First-principles data

crystal, space group, theory, field gradient Vzz (Mn) [×10²¹ V/m²], field gradient's asymmetry (Mn), quadrupole coupling size (Mn) [MHz], highest NQR line (Mn) [MHz], field gradient Vzz (Ga) [×10²¹ V/m²], field gradient's asymmetry (Ga)
Mn2Ga2Ge (manganese gallium germanide), #12, r²SCAN, 2.00, 0.40, 15.9, 4.65, -7.96, 0.13